Simulation summary

Within PBEsol, diffusion of the interstitial F along the (112)[1-10] symmetric tilt grain boundary in C11b MoSi2 (remark: not checked against measurements; some host atoms leave their sites in the lowest form; not relaxed in its magnetic state) is found to have an energy change on moving the defect from bulk MoSi2 to the boundary (negative if energetically favourable) of -3.22 eV.
Within RPBE, diffusion of the pair of substitutional Sb and a vacancy on Si sites along the coincidence interface of tetragonal MoSi2(110) with N-terminated TiN(111) (lattices matched 4:9 by surface cells, in-plane rotation 0.1°, TiN lattice strained to fit by 0.9% and 0.6%) (remark: the same calculation in r2SCAN missed its lab check; an idealized interface) is found to have an energy change on moving the defect from bulk MoSi2 to the boundary (negative if energetically favourable) of -1.82 eV.